When non-crystalline Sb0.39Se0.28S0.19Te0.14 is calculated with r2SCAN+rVV10 (remark: a learned potential made the glass), the density is 5.07 g/cm³.
We ran r2SCAN+rVV10 on non-crystalline Si0.53Al0.29Ca0.13Ti0.05O1.72 (remark: a learned potential made the glass) and found that its density is 2.669 g/cm³, its Young's modulus is 80.486 GPa, its mean coordination of the cations is 4.426, its mean bond length is 1.842 Å and its formation energy is -3.106 eV/atom.